When a freestanding (001) thin film (t = 0.84 nm) of nickel monosilicide (space group Pnma) (12 atomic planes, both sides ending in Si 0.59 Å above the adjacent Ni plane as cut, ordered O overlayer adsorbed on the upper side at 5.9 atoms nm⁻², current in the [010] direction at 300 K) is calculated with DFT (r2SCAN) (remark: not checked against measurements), the width-normalised ballistic conductance for a chemical potential shift of -0.2 eV is 4.60 G₀/nm, the width-normalised ballistic conductance for a chemical potential shift of -0.1 eV is 4.85 G₀/nm, the width-normalised ballistic conductance for a chemical potential shift of +0.1 eV is 5.64 G₀/nm and the width-normalised ballistic conductance for a chemical potential shift of +0.2 eV is 5.91 G₀/nm.
We ran scalar-relativistic r2SCAN on an isolated neutral Fe–Se atom pair (lowest electronic state found, positive when Se carries the partial positive charge) and found that its dipole moment with the atoms 2 Å apart is -4.26 D.
When H interstitial (H_i) near the interface, nitrided SiO2 on 4H-SiC polar faces (1.2 Å into the amorphous SiO2 from interface 2, the C face, (000-1), of 4H-SiC against nitrided SiO2, bonded to 1 N at charge +1, bonded to 1 C at charge -1, Fermi level at the VBM of 4H-SiC, against H2 molecules) is calculated with DFT (r2SCAN) (remark: one site in one model; its depth differs with its charge; not checked against measurements), the formation energy (q = +1) is -1.06 eV.
We ran harmonic transition-state theory on rev-vdW-DF2 on the elementary step CH2NH* → CHNH* + H* on the Al-terminated (110) surface of γ-TiAl (remark: this method missed its lab check on barriers) and found that its log10 k_f(200 °C) in s⁻¹ is 10.8, its log10 k_f(300 °C) in s⁻¹ is 11.3, its log10 k_f(400 °C) in s⁻¹ is 11.6, its log₁₀(k_−1/s⁻¹), reverse step, per site with θ = 1 for each reacting adsorbate, T = 300 °C is 6.5 and its log10 of the reaction probability per incident gas molecule at 300 °C is 0.0.
We ran transition-state theory on HSE06-D3(BJ)//r2SCAN+rVV10 on the reaction O-H* + HfCp(NMe2)3 → O-Hf(C5H5)(NMe2)2* + HNMe2 (HfCp(NMe2)3 = (cyclopentadienyl)tris(dimethylamido)hafnium) at a full inhibitor layer of pivalic acid (bound by tBuCOOH + OH* → C5H9O2* + H2O; 2.8 per nm²) on non-crystalline SiO2 with 4.1 surface OH groups per square nanometer (supercell area 1.45 nm², p_gas = 10 Pa) (remark: not checked against measurements; a spectator ligand has slipped on or left its metal; one patch of a glass that a learned potential made; the slab has a lower form; with estimated vibrations) and found that its Arrhenius activation energy of the reaction from the adsorbed state at 250 °C is 1.62 eV, its log10 k_fwd (k_fwd in s⁻¹, adsorbed reactant) at 250 °C is -6.5, its base-10 logarithm of the reverse rate coefficient in s⁻¹ at 250 °C is 9.5 and its log10 of the reactive sticking probability at 250 °C is -17.5.
We ran PBEsol on HSE06 geometries on O on C's site next to a vacancy of Si in 3C-SiC (space group F-43m) (3C polytype, charge 0, spin 1, about C3v symmetry, nucleus: Si with 4 C at 1.83 to 1.91 Å, 1.83 Å from the atom with the most spin, mean of 3 alike) (remark: the isotropic part lacks core polarization) and found that its ²⁹Si isotropic hf coupling (A_xx + A_yy + A_zz)/3 is 9.70 MHz and its A_dip(²⁹Si) (A∥ = A_iso + 2A_dip) is 0.01 MHz.
We ran r2SCAN+rVV10 on the reaction Si-H + HCl → Si-Cl + H2 of one molecule with one Si-H bond in hydrogenated amorphous silicon-carbon alloy (a-SiC:H) with 42 at.% H (model composition Si40C44H60) (at one 1.48 Å bond picked as typical, with the attacked Si bonded to H at 1.48, C at 1.85, C at 1.87 and C at 1.89 Å, and the leaving H to 1 Si, with the molecule beside it, before it reacts) (remark: the glass is a bond-switching model) and found that its r(Si_attacked–H_leaving) is 1.48 Å, its Si–Cl distance (attacked atom to the molecule's Cl) is 5.56 Å, its distance of the transferred hydrogen atom from the molecule's chlorine atom is 1.32 Å and its H(leaving)–H(transferred) distance is 3.98 Å.
When an O atom (bonded to 1 In, 2 Ga and 1 Zn at 1.90 to 2.19 Å) in amorphous In-Ga-Zn oxide (In:Ga:Zn = 2:2:1) (defect-free, quenched sample 2) is calculated with DFT (r2SCAN) (remark: such values missed their lab check; a learned potential made the glass), the ¹⁷O C_Q is -3.59 MHz and the EFG asymmetry parameter η is 0.50.
When an O atom (bonded to 2 In and 1 Zn; 3.12 Å from the defect) at interstitial H (charge -1; as a hydroxyl; nearest metals Zn at 2.4 Å, In at 2.6 Å, In at 3.0 Å, Ga at 3.2 Å and Ga at 3.2 Å) in low-density amorphous InGaZnO4 (5.24 g/cm³) is calculated with HSE06 on r2SCAN geometries (remark: such values missed their lab check; a learned potential made the glass; metals trap two of the electrons, and in HSE06 such forms are almost never as stable as charge +1; includes a lasting rearrangement of the glass), the ¹⁷O C_Q is 4.60 MHz.
When the reaction H2O* + Cl* → HCl* + OH* on Si-terminated MnP-type RhSi(011) (axes b < a < c) is calculated with optB88-vdW//rev-vdW-DF2 (remark: the same calculation in rev-vdW-DF2 missed its lab check; a lower minimum lies just before the saddle), the activation energy E_a (reference: reactants adsorbed separately) is 0.42 eV.
When gaseous Fe(CO)4 (name: tetracarbonyliron) is calculated with B2GP-PLYP-D3(BJ)//ωB97X-D3(BJ) (remark: not checked against measurements; a ground state's spin is unsure; spin-contaminated), the vertical ionization potential is 8.41 eV and the adiabatic electron affinity is 2.08 eV.
When the complex of ZrF4 with atomic hydrogen that precedes the gas-phase abstraction yielding ZrF3 and HF (spin multiplicity 2) is calculated with ωB97X-D3(BJ), the scissile Zr–F bond distance is 1.90 Å, the Zr–F Mayer BO (bond cleaved in the reaction) is 0.92, the r(H–F) for the bond made in the reaction is 3.54 Å and the bond order (Mayer) of the H–F bond formed on going from reactants to products is 0.00.
We ran DFT (r2SCAN) on near-interface V_N, Si3N4 on the polar faces of Al0.25Ga0.75N (3.9 Å into the Al0.25Ga0.75N from interface 1, the metal face, (0001), of Al0.25Ga0.75N against Si3N4, total charge +2, reaction: H in the N vacancy → the vacancy + H on a nearby anion) (remark: one path at one site in one model; the products have a lower arrangement; only H's modes are counted; not checked against measurements) and found that its ZPE correction to the forward barrier (H) is -0.015 eV, its zero-point energy correction to the forward activation energy, with deuterium is -0.011 eV, its zero-point vibrational energy correction to the reverse activation barrier, ordinary hydrogen (¹H) is -0.168 eV, its change in reverse barrier height due to zero-point energy, D case is -0.119 eV, its ΔZPE of reaction for H is 0.154 eV and its zero-point vibrational energy (ZPVE) correction to the energy of reaction, deuterium case is 0.109 eV.
We ran DFT (r2SCAN) on a free-standing 1.32 nm diameter [100] nanowire of Nb (space group Im-3m) (25 atoms per repeat) (remark: not checked against measurements; magnetic here, unlike the bulk, perhaps spuriously) and found that its energy ΔE above the bulk crystalline phase (T = 0 K) is 0.815 eV per atom and its (E − E_bulk)/A at 0 K (A the nominal surface area) is 2.36 J/m2.
We ran DFT (r2SCAN) on a Sc_Hf center in baddeleyite-type hafnium oxide (global-minimum configuration found for each charge state) (remark: not checked against measurements) and found that its relaxation volume of the defect with charge -1, electron chemical potential at the VBM is 1.2 Å³, its relaxation volume (charge state -1, electron reservoir at the CBM) is 0.3 Å³, its gradient of formation energy against tensile biaxial strain, (001) plane, charge -1, p-type limit (E_F at VBM) is -32 meV/% and its dE^f/dε under [100] uniaxial tension, charge state -1, E_F = E_V is -44 meV/%.
We ran ωB97M-V/SMD//B3LYP-D4 with 12 explicit outer waters on aqueous [Fe(HS)(H2O)5]²⁺ (octahedral, sextet; ligand, in any protonation state: sulfide) and found that its total intrinsic atomic orbital (IAO) charge on the outer waters is 0.77 e.
When the polar Pca2₁ phase of Hf0.5Zr0.5O2 with 12.5 cat.% Sc and 12.5 cat.% Nb (unstressed, one Hf12Zr12Sc4Nb4O64 SQS, uniform polarization inversion, SA-type oxygen displacement across the cation planes, Pbcm structure on the path) is calculated with DFT (r2SCAN) (remark: not checked against measurements), the activation barrier for ferroelectric switching is 143.8 meV per formula unit, the total energy change on polarization reversal with the dopant configuration frozen is 1.5 meV per formula unit and the switched charge density along c divided by two (P_s) is 68.9 μC cm⁻².
We ran DFT (r2SCAN) on V_Ni on the Al/Ni-terminated (211) surface of CsCl-type NiAl (unreconstructed surface) (remark: not checked against measurements; a lower path may exist) and found that its Vineyard frequency prefactor, [01-1] crossing hop is 150 THz and its imaginary frequency of the transition state across [01-1] (absolute value) is 2.7 THz.
We ran RPBE//rev-vdW-DF2 on the reaction Mo(CH2CHCH2)Cp(CO)2* → Mo(CH2CCH2)Cp(CO)2* + H* on Mo(321) (remark: the barrier may be too low, as DFT didn't follow the whole path; the barrier may be far too high, as the path may not begin at the reactant's lowest pose) and found that its activation energy from the adsorbed reactant is 0.04 eV and its E_TS − E(gas-phase reactant) is -2.31 eV.
When the reaction CH3O3S* + H2O → MeSO3H + OH* at a full inhibitor layer of methanesulfonic acid (bound by MeSO3H → CH3SO3* + ½ H2; 5.4 per nm²) on bare copper(111) (supercell area 1.48 nm², p_gas = 10 Pa) is calculated with transition-state theory on r2SCAN+rVV10 (remark: this method missed its lab check on layers' densities and losses; includes a rearrangement of the surface; other bonds change too; the loss may only thin the layer), the log10 of the net turnover frequency in s⁻¹ at 150 °C, neglecting competing reactions is -3.8, the log10 of the net turnover frequency in s⁻¹ at 250 °C, neglecting competing reactions is -2.0, the log10 of the net turnover frequency in s⁻¹ at 350 °C, neglecting competing reactions is -1.0 and the log10 of the net turnover frequency in s⁻¹ at 450 °C, neglecting competing reactions is -0.6.
We ran RPBE on rescaled r2SCAN geometries on a suspended 0.55 nm diameter [100]-oriented nanowire of AlPt (space group P213) (8-atom Al4Pt4 repeat unit) (remark: partly reconstructed from the ideal cut) and found that its N(E_F) is 0.493 states/(eV atom).
When the aqueous conversion of [VOCl2(OH)(H2O)]⁻ (distorted trigonal bipyramidal, doublet) to [VOCl2(OH)(H2O)2]⁻ (octahedral, doublet) (balanced by liquid water) is calculated with LC-ωPBE-D3(BJ)/SMD//B3LYP-D4 with no outer waters (remark: not checked against measurements), the standard Gibbs energy difference (products − reactants) at 25 °C is 16.5 kJ/mol.
When the reaction O-H* + Hf(NMe2)4 → O-Hf(NMe2)3* + HNMe2 (Hf(NMe2)4 = tetrakis(dimethylamido)hafnium) at a full inhibitor layer of bis(dimethylamino)dimethylsilane (bound by SiMe2(NMe2)2 + H* → SiC4H12N* + C2H7N; 2.0 per nm²) on β-Si3N4(0001) slab carrying 6.0 OH and 6.0 NH surface groups per nm² (supercell area 1.50 nm², p_gas = 10 Pa) is calculated with transition-state theory on HSE06-D3(BJ)//r2SCAN+rVV10 (remark: not checked against measurements; a higher saddle may lie on the way; from a constrained structure, not a true saddle; the separated products may be too high; the slab has a lower form; with estimated vibrations), the log10 of the net turnover frequency in s⁻¹ at 150 °C, neglecting competing reactions is -24.2, the log10 of the net turnover frequency in s⁻¹ at 250 °C, neglecting competing reactions is -20.2 and the log10 of the net turnover frequency in s⁻¹ at 350 °C, neglecting competing reactions is -17.4.
We ran r2SCAN+rVV10 on acetylacetone (enol) adsorbed on Si(100)-(2×1), with one NH2 and one H on each dimer, and every NH2 on the same side of the row (adsorbed without dissociation, 0.85/nm²) (remark: not checked against measurements; at best metastable, as a reacted form is lower in r2SCAN+rVV10) and found that its ΔE_ads (negative means binding) is -0.54 eV.